Calculated properties

Compound & System & Theory & Remark & Fermi-referenced Ta 4f7/2 XPS binding energy calibrated to a single measured peak [eV] \\
\hline
adsorbate-free cubic-phase TaN(100) with structural distortion & surface Ta atom (bonded to 5 N, and to O of the adsorbate; 0.1 Å below the adsorbate-free surface's top heavy atom; Ta-N 1.96 to 2.72 Å, Ta-adsorbate O 1.92 Å) beside reacted O3 (split into 3 × O (on Ta)), θ = 0.65 nm⁻² & PBEsol ΔSCF on r2SCAN+rVV10 geometries & its lab check passed, but had no case like this; the thin slab distorts; the surface is metastable, as it has a lower form; the slab is probably too thin, so it may be 0.4 eV off; its calibration, in a metal, may not carry over; other products may be lower & 24.02 \\